Computed values

product complex of the gas-phase ligand exchange Pt(MeCp)(CH3)3 + SiH(CH3)3 → PtH(MeCp)(CH3)2 + Si(CH3)4, in the singlet electronic state by ωB97X-D3(BJ) → entropy with respect to the infinitely separated reactants (298 K, 1 bar) -155.2 J/(mol K), Hirshfeld fragment charge (first reactant) -0.04 e
the product complex of the gas-phase abstraction Pt(MeCp)(CH3)3 + O → Pt(cyclo[C(CH2)CHCHCHCH])(CH3)3 + OH, triplet by ωB97X-D3(BJ) → entropy with respect to the infinitely separated reactants (298 K, 1 bar) -101.9 J/(mol K), Hirshfeld fragment charge (first reactant) 0.18 e, net unpaired spin population on the atoms from the first reactant 1.05